DFT results

formula & space group & system & theory & remark & result \\
\hline
rhombohedral sodium dysprosium selenide (NaDySe$_2$) & No. 166 & Dy$_\text{Na}$ & HSE06 & further charges may be stable; 4f levels left out & E(+2/+1) - E$_{VBM}$ 2.46 eV; E$_{CBM}$ - E(+2/+1) 0.16 eV; E(+1/0) - E$_{VBM}$ 2.58 eV; E$_{CBM}$ - E(+1/0) 0.04 eV \\
monoclinic InSe & - & H$_\text{i}$ & r2SCAN+rVV10 with HSE06 band edges & - & E(+1/-1) - E$_{VBM}$ 0.95 eV; E$_{CBM}$ - E(+1/-1) 0.62 eV \\
Sr(NO3)2 & Pa-3 & interstitial H & HSE06 & - & E(+1/-1) - E$_{VBM}$ 3.42 eV; E$_{CBM}$ - E(+1/-1) 2.46 eV \\
monoclinic yttrium aluminum nitride (YAl$_7$N$_8$) & No. 8 & V$_\text{Al}$, site 4b at 0.35 0.25 0.18 & r2SCAN with HSE06 band edges & further charges may be stable & E(-2/-3) - E$_{VBM}$ 2.44 eV; E$_{CBM}$ - E(-2/-3) 2.09 eV \\
trigonal barium magnesium phosphide (BaMg$_2$P$_2$) & No. 164 & Li$_\text{Mg}$ & r2SCAN+rVV10 with HSE06 band edges & further charges may be stable & E(0/-1) - E$_{VBM}$ 0.26 eV; E$_{CBM}$ - E(0/-1) 1.53 eV \\
1T-ZrS2 & P-3m1 & Cl on S's site & r2SCAN+rVV10 with HSE06 band edges & further charges may be stable & E(+1/0) - E$_{VBM}$ 1.66 eV; E$_{CBM}$ - E(+1/0) 0.02 eV \\
monoclinic strontium indium oxide (Sr$_2$In$_2$O$_5$) & No. 12 & V$_\text{Sr}$ & HSE06 & further charges may be stable & E(+2/0) - E$_{VBM}$ 0.47 eV; E$_{CBM}$ - E(+2/0) 2.56 eV; E(0/-2) - E$_{VBM}$ 0.91 eV; E$_{CBM}$ - E(0/-2) 2.12 eV \\
triclinic Sb$_8$Se$_3$S$_9$ & No. 2 & Tb$_\text{Sb}$, site 2i at 0.14 0.82 0.53 & r2SCAN+rVV10 with HSE06 band edges & further charges may be stable; 4f levels left out & E(+2/0) - E$_{VBM}$ 0.27 eV; E$_{CBM}$ - E(+2/0) 1.41 eV; E(0/-2) - E$_{VBM}$ 1.26 eV; E$_{CBM}$ - E(0/-2) 0.42 eV \\